Computed values

Formula; System; Method; Remark; Result
gaseous C2H5F; name: fluoroethane; CCSD(T)//ωB97X-D3(BJ); -; "ionisation energy (vertical) 12.65 eV; adiabatic ionization potential 11.48 eV"
gaseous InH2; name: indium dihydride; B2GP-PLYP-D3(BJ)//ωB97X-D3(BJ); not checked against measurements; "ionisation energy (vertical) 7.62 eV; adiabatic ionization potential 6.65 eV; VEA 0.89 eV; adiabatic electron affinity (AEA) 1.32 eV; vertical detachment energy of the anion 1.64 eV"